* LuH2Br, sheet: r2SCAN electron affinity (EA) 3.01 eV
* WMoS2Se2, sheet: HSE06 (remark: doubtful) electron affinity (EA) 4.11 eV
* ordered WS1.5Te0.5, bismuth-for-tungsten substitution (next to 5 S and 1 Te) in a sheet, 1 of 12 replaced: HSE06 (remark: doubtful) electron affinity (EA) 5.21 eV
* CsBr3 in R-3m, (11-20) surface, 6.4 Å film: r2SCAN+D3(BJ)-ATM+SOC electron affinity (EA) 4.37 eV
* SnGe4SSe4 in No. 160, (11-20) facet, film thickness 7.9 Å: HLE16 electron affinity (EA) 4.54 eV
* PtSSe in No. 164, freestanding sheet, 1L: optB88-vdW (remark: doubtful) electron affinity (EA) 4.15 eV
* Ga2Te5 in I4/m, (101) surface, 10.3 Å film: PBEsol electron affinity (EA) 4.21 eV
* RbAuSe in No. 63, (100) facet, film thickness 10.1 Å: HSE06 electron affinity (EA) 2.18 eV
* lithium orthoantimonate (Li3SbO4) in No. 13, (110) facet, film thickness 7.6 Å: rSCAN electron affinity (EA) 2.78 eV
* SrRhO6I in No. 149, (11-20) facet, film thickness 10.4 Å: PBEsol electron affinity (EA) 4.98 eV
* PbSnSSe in No. 11, (010) facet, film thickness 4.2 Å: TM electron affinity (EA) 3.32 eV
* KCdBiCl6 in No. 149, (11-20) facet, film thickness 10.4 Å: PBEsol electron affinity (EA) 3.84 eV
* Cu2CdSiS3Se in No. 8, (010) facet, film thickness 3.9 Å: r2SCAN electron affinity (EA) 3.90 eV
* Ga3NPAs in No. 44, (100) facet, film thickness 5.5 Å: HSE06 electron affinity (EA) 4.42 eV
* trigonal potassium hexahydridosilicate, (11-20) facet, film thickness 5.3 Å: HSE06 electron affinity (EA) 1.80 eV
* Ra2SrPo3 in No. 164, (10-10) facet, film thickness 8.7 Å: r2SCAN electron affinity (EA) 2.97 eV